{"formula": "O-deficient site (V_O) with added F close to the a-Hf0.5Zr0.5O2/a-SiO2 interface", "case": "0.3 Å into the amorphous Hf0.5Zr0.5O2 from interface 1", "xc": "HSE06", "remark": "one site in one model; shallow levels aren't counted; includes a wider rearrangement of the stack; its depth differs with its charge", "thermodynamically stable charge state with E_F at the valence band maximum of amorphous Hf0.5Zr0.5O2 [e]": 1, "equilibrium charge state at E_F = E_C in a-Hf0.5Zr0.5O2 [e]": -1}